Simulation summary

crystal  symmetry  case  method  remark  result
NiAl  Pm-3m  randomly placed Al vacancies, 6.1 per 100 lattice sites, or 12% of the Al sites  GGA-PBEsol  -  crystal density 6.03 g/cc; volume change relative to the perfect crystal with the same number of lattice sites (uncertainty at least 0.5 percentage points) -2.9 %
16-formula-unit anatase TiO2 cell containing 1 substitutional Ga_Ti and 1 interstitial Li_i  -  stress-free C2 structure, lowest-energy arrangement identified  GGA-PBEsol  not checked against measurements  lowest zone-center optical phonon frequency of the 49-atom cell without LO-TO splitting 68 cm⁻¹; maximum zone-center optical frequency ω_max for the 49-atom cell excluding LO-TO splitting 802 cm⁻¹
bare Ru(0001)  -  reaction Ru(tmm)(CO)3 → Ru(tmm)(CO)2* + CO* (Ru(tmm)(CO)3 = tricarbonyl(trimethylenemethane)ruthenium) at a full inhibitor layer of benzotriazole (bound by benzotriazole → C6H5N3*; 1.9 per nm²), 1.57 nm² cell  rev-vdW-DF2//r2SCAN+rVV10  not checked against measurements; from a constrained structure, not a true saddle; the inhibitors move aside, over an unknown barrier  apparent barrier (transition state vs. separated reactants) -1.69 eV; increase in TS energy caused by the inhibitor, relative to the uninhibited surface, each at its best site 1.65 eV
the gas-phase reaction [ZnClI]2 → 2 ZnClI  -  -  CCSD(T)//PBE0-D3(BJ)  not checked against measurements  dissociation enthalpy (T = 298 K) 93.8 kJ/mol
Si2ON2  Cmc21  Ta on Si's site  r2SCAN with HSE06 band edges  such peaks were too low in GaN; this method missed its lab check on levels  peak emission energy E_em for hole capture at charge 0 (if radiative) 2.83 eV
W_2 supported on hydroxylated α-Al2O3 (0001) with 15.3 bridging OH/nm²  -  adsorption only, no surface reaction  rev-vdW-DF2  the same calculation in r2SCAN+rVV10 missed its lab check; may include a change of the surface itself; rests on an intact structure that is metastable against reacting with the surface; the flat form isn't level  energy of the heaped or upright form less the flat-lying form -0.01 eV
a-HfO2 (6.7 OH/nm²)  -  reaction [C6H5S]* + HfCl4 → Cl* + [C6H5S]HfCl3 at a full inhibitor layer of benzenethiol (bound by PhSH + OH* → C6H5S* + H2O; 4.2 per nm²), less one molecule per cell,, 1.19 nm² supercell, gas pressure 10 Pa  transition-state theory on rev-vdW-DF2//r2SCAN+rVV10  not checked against measurements; from a constrained structure, not a true saddle; in the adsorbed product the ligand only bridges to the surface; one patch of a glass that a learned potential made; the products lie above the transition state; with estimated vibrations  log10 of the net turnover frequency in s⁻¹ at 150 °C, neglecting competing reactions 3.6; log10 of the net turnover frequency in s⁻¹ at 250 °C, neglecting competing reactions 2.8; log10 of the net turnover frequency in s⁻¹ at 350 °C, neglecting competing reactions 2.2
gas-phase dissociative ionization e⁻ + NiPr → iPr + N⁺ + 2 e⁻  -  parent molecule: isopropylnitrene  B2GP-PLYP-D3(BJ)//ωB97X-D3(BJ)  not checked against measurements  thermochemical onset at 0 K 17.50 eV
Al3Ni  Pnma  nickel antisite on the aluminum site, 8-fold site with point symmetry 1  r2SCAN + dilute-defect thermodynamics with r2SCAN vibrations  not checked against measurements  lg c_d at thermal equilibrium, 400 °C, stoichiometric material, c_d per lattice site -7.9; log10 c_eq (per lattice site) at 400 °C, Al-rich by 0.2 at.% -14.7; log10 c_eq (per lattice site) at 400 °C, Ni-rich by 0.2 at.% -2.7
4H-SiC  P63mc  silver incorporated on the silicon sublattice, site 2b, first coordination shell 4 × C, average site–C distance 1.89 Å  HSE  -  ZPL position for electron capture by a center of charge 0 1.68 eV; structural relaxation energy after a defect of charge 0 captures an electron 0.23 eV; mean energy of the phonons coupled to electron capture by a center of charge 0 84 meV; lower-bound estimate of the Huang–Rhys parameter S for electron trapping in charge state 0 2.8; classical barrier for nonradiative electron capture in the 0 charge state 2.22 eV; luminescence band maximum for radiative capture of an electron by the defect with charge 0 1.44 eV
8-formula-unit anatase TiO2 cell containing 1 substitutional Ca_Ti and 2 interstitial H_i  -  space group P1, fully optimized lattice, most stable atomic arrangement found, axes referred to ideal anatase with a ≤ b  GGA-PBEsol  the same calculation in PBEsol on the r2SCAN+rVV10 structure missed its lab check  optical dielectric constant along the a axis 5.96; clamped-ion permittivity along the b axis 5.74; ε_∞ along c 5.43
one Cs interstitial in FSG (SiOF) with 7% F  -  E_F = E_CBM − E_g/2  PBEsol on r2SCAN geometries  not checked against measurements; the glass is a bond-switching model  charge state with the lowest formation energy 1 e
LuAg4  I4/m  geometry optimized at the r²SCAN level  HSE  -  Fermi velocity averaged over the Fermi surface 9.10 ×10⁵ m/s
freestanding Hf0.5Zr0.5O2 membrane with (-111) faces and 6 cation layers, derived from the monoclinic P21/c polymorph  -  Hf and Zr in alternate planes, bare, doped with 2 N for O and 1 O vacancy per 44 Å² cell, dopants in the second cation layer  one-shot HSE06 on r2SCAN+rVV10 orbitals and geometries  the same calculation in r2SCAN+rVV10 missed its lab check; includes a move of the O vacancy to the surface  dopant segregation energy ΔE_seg from the middle of the film (negative when favoured) -0.423 eV per N
calcium–cesium neutral-atom pair in isolation  -  lowest-energy electronic solution found, vs. two non-interacting atoms  scalar-relativistic ωB97M-V  not checked against measurements  pair interaction energy at an interatomic distance of 0.6 Å 1060.0 eV; pair interaction energy at an interatomic distance of 0.7 Å 640.3 eV; pair interaction energy at an interatomic distance of 0.8 Å 415.1 eV; pair interaction energy at an interatomic distance of 0.9 Å 282.8 eV; pair interaction energy at an interatomic distance of 1 Å 197.1 eV; pair interaction energy at an interatomic distance of 1.1 Å 136.9 eV
pristine Ir(111)  -  reaction MoO2Cl2 → MoO2Cl* + Cl*, 1.02 nm² supercell, gas pressure 10 Pa  transition-state theory on rev-vdW-DF2//r2SCAN+rVV10  this method missed its lab check on sticking probabilities; a higher saddle may lie on the way  log10(k_rev/s⁻¹) at 250 °C 11.0
the reaction Mo((CH3)3CN)* → Mo* + (CH3)3CN* on Si-terminated tetragonal MoSi2(112)  -  -  RPBE//rev-vdW-DF2  this method puts whole depositions too far uphill  ΔE of reaction with adsorbates at infinite separation 0.63 eV
InGaZnO4  P2/m  aluminum incorporated on the zinc sublattice, Ga and Zn ordered in rows, charge +1, Cs symmetry, local vibrational mode: the 2nd highest of 2  r²SCAN  may lie within the host's longitudinal optical band  proportion of the vibrational mode's kinetic energy carried by an O neighbour 1.79 Å away from the Al of the defect (greater share of 2 such neighbours) 0.32; kinetic energy distribution (KED) fraction for the more weakly contributing of 2 O atoms located 1.79 Å from the defect Al 0.23; mode kinetic energy fraction on the defect Al 0.20; fractional contribution to the kinetic energy of the mode from one oxygen atom located 1.84 Å from the defect aluminum 0.02; fractional contribution to the kinetic energy of the mode from one oxygen atom located 1.82 Å from the defect aluminum 0.02
MoOI3* → MoOI2* + I* on Mo(110)  -  -  harmonic transition-state theory on rev-vdW-DF2  this method missed its lab check on barriers; the barrier may be too low, as DFT didn't follow the whole path  log10(k_1/s⁻¹), forward step, T = 200 °C 10.2; log10(k_1/s⁻¹), forward step, T = 300 °C 10.6; log10(k_1/s⁻¹), forward step, T = 400 °C 10.9; log₁₀(k_−1/s⁻¹), reverse step, per site with θ = 1 for each reacting adsorbate, T = 300 °C 8.6
pristine W(110)  -  reaction HfCp(NMe2)3 → C11H22HfN3* + H* (by C-H scission; HfCp(NMe2)3 = (cyclopentadienyl)tris(dimethylamido)hafnium) at a full inhibitor layer of trichloro(propyl)silane (bound by Si(nPr)Cl3 → SiC3H7* + 3 Cl*; 1.3 per nm²), 1.48 nm² supercell, gas pressure 10 Pa  transition-state theory on r2SCAN+rVV10  not checked against measurements; assumes that the H is carried off; the inhibitors move aside, over an unknown barrier; with estimated vibrations  log10 of the net turnover frequency in s⁻¹ at 150 °C, neglecting competing reactions -0.4; log10 of the net turnover frequency in s⁻¹ at 250 °C, neglecting competing reactions -1.7; log10 of the net turnover frequency in s⁻¹ at 350 °C, neglecting competing reactions -2.5
intermediate species in the vapor-phase ligand exchange of MoO2F2 with AlH(CH3)2 producing MoH(O)2F and Al(CH3)2F  -  in the singlet state, with the new bonds and those yet to be cleaved  ωB97X-D3(BJ)  -  Al–F separation for the bond created by the reaction 1.80 Å; aluminum-fluorine bond order from Mayer analysis for the bond that the reaction forms 0.61
a-SiO2 (4.1 OH/nm²)  -  etch step (*O)3SiF + HF(g) + iPrOH(g) → (*O)2SiF2 + *OH + CH3(CH(CH3)(OH))(g) (HF breaking the Si-O back bond, with iPrOH as the proton's relay), Si site with initial bond lengths Si-F 1.58 Å and Si-O 1.60, 1.61, 1.63 Å, breaking the 1.61 Å bond, 1.45 nm² cell  RPBE//r2SCAN+rVV10  not checked against measurements; one patch of a glass that a learned potential made; one site of one small amorphous model; the reference surface relaxed to a lower form; the surface is metastable, as it has a lower form  energy of co-adsorption of both molecules prior to reaction (exothermic negative) -0.21 eV; E_rxn (non-interacting products minus non-interacting reactants) -1.32 eV; energy of the adsorbed products relative to the separated reactants -1.47 eV; E_des of the gaseous product 0.15 eV
potassium–titanium neutral-atom pair in isolation  -  different orbitals for different spins, lowest state found  scalar-relativistic Hartree-Fock  unlike r2SCAN's  2M_S at R = 0.4 Å 3
pristine Cu(111)  -  reaction HfCp(NMe2)3 → C11H22HfN3* + H* (by C-H scission; HfCp(NMe2)3 = (cyclopentadienyl)tris(dimethylamido)hafnium) at a full inhibitor layer of pyridine (bound by pyridine → C5H4N* + ½ H2; 4.7 per nm²), less one molecule per cell,, 1.48 nm² supercell, gas pressure 10 Pa  transition-state theory on rev-vdW-DF2//r2SCAN+rVV10  not checked against measurements; with estimated vibrations  Arrhenius activation energy for reaction from the adsorbed state (250 °C) 1.44 eV; log k (base 10, k in s⁻¹) for the surface reaction from the adsorbed state at 250 °C -1.2; log10 of the reaction probability at 250 °C -14.4